DFT results

When a surface Zn atom (bonded to 3 O, and to N of the adsorbate; 1.3 Å below the adsorbate-free surface's top heavy atom; one of 3 alike) beside the adsorbed product of the step OH* + N2H4 → NHNH2* + H2O on hydroxylated wurtzite ZnO(0001), with 5.6 bridging OH per nm² (coverage 0.92 per nm²) is calculated with r²SCAN ΔSCF on r²SCAN+rVV10 geometries (remark: the slab has an unscreened polarization field; the slab's own field lowers the top's lines by roughly 0.2 eV against the substrate's; the product may have lower forms), the zinc 2p3/2 core-electron binding energy shift (ΔCEBE) from the same level in the substrate is 0.16 eV and the ΔBE_initial(Zn 2p3/2) vs. substrate peak is 0.10 eV.